{"compound": "RuAl7", "space_group": "Pmmm", "method": "HSE06", "average volume per atom [Å3/atom]": 15.3}
{"compound": "K2GeAs2", "space_group": "Ibam", "method": "evGW0@r²SCAN", "calculated energy gap [eV]": 2.04}
{"compound": "Sc6GaN7", "space_group": "I4/mmm", "method": "r²SCAN", "ΔEf [eV/atom]": -1.88}
{"compound": "NbCuAl", "space_group": "P63/mmc", "method": "HSE06", "remark": "doubtful: it includes the strain energy of another functional's geometry", "ΔEf [eV/atom]": -0.20}
{"compound": "LaSc2Ga3", "space_group": "P4/mmm", "system": "under biaxial strain of +0.8% in the (001) plane", "method": "rev-vdW-DF2", "average volume per atom [Å3/atom]": 21.0}
{"compound": "InAlO3", "space_group": "R-3", "method": "LDA", "hole effective mass (harmonic mean over directions) [m₀]": 2.113}
{"compound": "Zr3Ti3Sn2P", "space_group": "P-62m", "method": "PBEsol", "minimum optical phonon frequency ω_min at the Γ point (imaginary modes negative) [cm^-1]": 111.4}
{"compound": "NiCu3Ag2", "space_group": "P-3m1", "method": "PET-OMat-S (machine-learned potential)", "ΔEf [eV/atom]": 0.14}
{"compound": "ZnNbF6", "space_group": "P312", "system": "P = 10 GPa", "method": "MS1", "density of states N(E) averaged over approximately EF ± 0.2 eV [states/eV per atom]": 1.180}
{"compound": "InP", "space_group": "P63/mmc", "method": "WC", "calculated energy gap [eV]": 0.00, "measured": "InP (phase not stated): band gap 1.35 eV (p-type layer)"}
{"compound": "RbSr2Ca3", "space_group": "P4/mmm", "method": "PET-MAD-S 1.6 (machine-learned potential)", "average volume per atom [Å3/atom]": 52.8}
{"compound": "Ba2TiTaO6", "space_group": "Fm-3m", "method": "HSE06", "remark": "without LO-TO splitting", "ω_max(Γ) [cm^-1]": 744}
{"compound": "RbK2InCl4", "space_group": "P2/m", "method": "PET-OMAD-S (machine-learned potential)", "ΔEf [eV/atom]": -1.67}
{"compound": "CsRbH2I4", "space_group": "I422", "method": "LDA", "effective mass of electrons [m₀]": 0.74}
{"compound": "Y2In2Se5S", "space_group": "Cm", "method": "rVV10", "minimum optical phonon frequency ω_min at the Γ point (imaginary modes negative) [cm^-1]": 29.64}
{"compound": "V2WNb2", "space_group": "R-3m", "method": "PBEsol", "resistivity ρ at 300 K [μΩ cm]": 22.3}
{"compound": "Ir3PtAl4", "space_group": "Pmmm", "method": "r²SCAN", "calculated energy gap [eV]": 0.00}
{"compound": "CdZn3S2Se2", "space_group": "P3m1", "method": "PBEsol", "calculated energy gap [eV]": 1.24}
{"compound": "ordered MoS0.5Te1.5", "space_group": "P-3m1", "system": "-3% biaxial strain parallel to (0001), zero out-of-plane strain", "method": "BEEF-vdW", "strain energy Es [meV/atom]": 24.49, "mean in-plane stress (negative in compression) [GPa]": -5.447}
{"compound": "Sr2SbSnP", "space_group": "P2_1/m", "method": "PET-MAD-S 1.6 (machine-learned potential)", "ΔEf [eV/atom]": -0.94}
{"compound": "CsRb2MgBr5", "space_group": "Immm", "method": "r²SCAN+D3(BJ)", "average volume per atom [Å3/atom]": 36.4}
{"compound": "ZrS3", "space_group": "P2_1/m", "system": "+3% strain along the [010] axis, no transverse cell relaxation", "method": "LDA", "strain energy Es [meV/atom]": 7.616, "uniaxial normal stress (compression negative) [GPa]": 4.414}
{"compound": "TiPt2S2Se4", "space_group": "P3m1", "system": "P = 2 GPa", "method": "GFN1-xTB (tight binding)", "remark": "doubtful: it relaxed to a cell whose proportions differ from the given one's by over 8%", "average volume per atom [Å3/atom]": 17.7}
{"compound": "CdHgSSe", "space_group": "P3m1", "method": "LDA", "remark": "without LO-TO splitting", "ω_max(Γ) [cm^-1]": 290}